With DFT (r2SCAN), we obtain for the (110) facet of orthorhombic GaZn2AgO4 (Pmn2_1) a surface energy per unit area of 0.80 J/m².
With DFT (r2SCAN), we obtain for the (101) facet of orthorhombic GaNiY (Pnma) (no spin) a surface energy per unit area of 1.15 J/m².
With r²SCAN+rVV10, we obtain for tetragonal Cu2AgSbTe4 (I-42m) an atomic volume of 29.0 Å³ per atom.
Calculations on the (0001) facet of trigonal Th2Y (P-3m1) with RPA, on RPBE's structures yield a ΔE_ads of OH at the RPA level of -2.93 eV.
Calculations on the (01-18) facet of rhombohedral ZnMgTeSe (R3m) with r²SCAN+rVV10 yield a surface energy per unit area of 0.51 J/m².
Calculations on cubic cesium hexaiodohafnate (Fm-3m) with hybrid DFT (HSE06) yield a calculated band-gap energy of 3.03 eV.
Calculations on K7Au3O2 (I4/mmm) with G0W0 from r²SCAN (with r²SCAN's spin-orbit coupling added) yield a calculated min. direct gap (G0W0, incl. SOC) of 1.86 eV and a calculated ΔEg (direct minus fundamental, SOC-corrected G0W0) of 0.05 eV.
With DFT (r2SCAN), we obtain for monoclinic ReTa11Si24 (C2) an atomic volume of 14.3 Å³ per atom.
Calculations on MgSiSbP (I212121) with r²SCANh yield an atomic volume of 24.9 Å³ per atom.
Calculations on orthorhombic AuLaO3 (Pbcm) with DFT (r2SCAN) yield a ρ_calc of 8.43 g/cm3, an energy above the lowest-energy combination of other phases of -58 meV/atom and a cohesive energy of 5.27 eV per atom.
Calculations on the point defect Va_Cu^0 in tetragonal Ga2CuLiTe4 (I-4) (Cu-rich) with r²SCAN+rVV10 yield a defect formation energy of 0.47 eV.
Calculations on tetragonal thorium orthogermanate (I4_1/a) with hybrid DFT (HSE06) yield a heat of formation of -2.88 eV per atom.